Simulation summary

r2SCAN+rVV10 gives ZnSnBiSb (space group R3m) (remark: metallic, and in good metals electrons carry most of the heat) a bulk/shear modulus ratio of 2.39, a longitudinal sound velocity of 3.25 km/s, a shear sound velocity of 1.68 km/s, an average elastic wave velocity v$_{m}$ of 1.88 km/s, a Debye temperature of 176 K and an amorphous limit of the lattice thermal conductivity of 0.36 W m⁻¹ K⁻¹.
r2SCAN+rVV10 predicts that BaAg$_{2}$BiP (space group P4/nmm) has an average QTAIM charge of Ba of 1.33 e, an average QTAIM charge of Ag of -0.10 e, an average QTAIM charge of Bi of -0.21 e and an average QTAIM charge of P of -0.92 e.
r2SCAN+U gives SrFeRhO6 (space group P312) a hull distance of 98 meV atom⁻¹ and a crystallographic density D$_{x}$ of 4.83 g/cm^3.
DFT (r2SCAN) gives LaCoPN (space group P4/nmm) an electron occupation of the 3p subshell per phosphorus atom of 3.1, a DOS-weighted average of E − E$_{F}$ over occupied P 3p states of -5.27 eV, an electron occupation of the 2p subshell per nitrogen atom of 4.0 and a DOS-weighted average of E − E$_{F}$ over occupied N 2p states of -4.06 eV.
DFT (r2SCAN) gives Sr2CmOsO6 (space group P21/c) an electron effective mass along b of 0.49 mₑ, a m$_{e}$* (7° from [100]) of 0.57 mₑ and an electron effective mass in a direction tilted 7 degrees from the perpendicular to the ab plane of 1.0 mₑ.
DFT (r2SCAN) predicts that TaMnP (space group P-62m) has an electron occupation of the 5d subshell per tantalum atom of 4.3, a DOS-weighted average of E − E$_{F}$ over occupied Ta 5d states of -3.64 eV, an electron occupation of the 3d subshell per manganese atom of 5.9, a DOS-weighted average of E − E$_{F}$ over occupied Mn 3d states of -2.67 eV, an electron occupation of the 3p subshell per phosphorus atom of 3.7 and a DOS-weighted average of E − E$_{F}$ over occupied P 3p states of -5.96 eV.
hybrid DFT (HSE06) gives Na$_{2}$U$_{2}$VS$_{6}$ (space group C2/m) a theoretical bandgap energy of 1.7 eV.
DFT (r2SCAN) gives La$_{2}$Pd$_{3}$Al (space group P6$_{3}$/mmc) an imaginary part of the dielectric constant due to interband transitions at 3 eV of 13 and an imaginary part of the dielectric constant due to interband transitions at 5 eV of 8.1.